DFT results

With r2SCAN meta-GGA, we obtain for Ti2Ag (I4/mmm) (at 3 GPa) an electronic DOS in a window of about ±0.2 eV centered on the Fermi energy of 0.627 states/eV per atom and an average vF of 3.630 10⁵ m/s. Calculations on niobium phosphide (NbP) (P6₃/mmc) with r2SCAN meta-GGA yield a volume of 16.4 Å³/atom.